First-principles data

We ran PBEsol+U on trigonal HgZn₃Se₄ [P3m1, #156] and found that its calculated energy gap is 0.37 eV.

When tetragonal Mg₂CdHgSe₄ [I4̄2m, #121] is calculated with HSE06, the calculated energy gap is 1.94 eV.

When trigonal LaYGa₂Si₂ [P3̄m1, #164] (on the lattice of LaYGa2Al2) is calculated with HSEsol, the calculated energy gap is 0.00 eV.

When rhombohedral LaZnAsO [R3̄m, #166] is calculated with HSE06, the calculated energy gap is 1.69 eV. When LaZnAsO (phase not stated) is measured, the band gap is 1.5 eV (approximate).

When hexagonal FrLaS₂ [P6₃/mmc, #194] (on the lattice of FrLuS2) is calculated with r2SCAN, the calculated energy gap is 2.47 eV.

When CdCN2 [R-3m] (-1% biaxial strain in the (0001) plane) is calculated with GW (G₀W₀@HSE06), the calculated energy gap is 4.32 eV.

When tetragonal HfZrTi₂N₄ [I4/mmm, #139] is calculated with PBEsol, the calculated energy gap is 0.00 eV.

When CrB-type CaSi (-3% uniaxial strain along [100]) is calculated with HSE06, the calculated energy gap is 0.00 eV.

We ran HSE06+D3(BJ) on trigonal WMoS₃Se [P3m1, #156] (+1.2% uniaxial strain along [0001]) and found that its calculated energy gap is 1.14 eV.

We ran PBEsol on rhombohedral La₂CaTiO₆ [R3̄, #148] and found that its calculated energy gap is 3.24 eV.

We ran GW (G₀W₀@HSE06) on rhombohedral Mg₂InAl₃O₈ [R3̄m, #166] and found that its calculated energy gap is 6.36 eV.

When tetragonal SrCaAg₂ [P4/mmm, #123] is calculated with HSEsol, the calculated energy gap is 0.00 eV.

When orthorhombic Cd₃S₂Se [Imm2, #44] is calculated with GW (G₀W₀@HSE06), the calculated energy gap is 2.19 eV.

When V2MoCr [F-43m] is calculated with MS1, the calculated energy gap is 0.00 eV.

When Ti2TaSn [Cmcm] is calculated with r2SCAN+SOC, the calculated energy gap is 0.00 eV.

We ran DD-r2SCANH on monoclinic CsI₂ [C2/m, #12] (+2% biaxial strain in the (100) plane) and found that its calculated energy gap is 3.31 eV.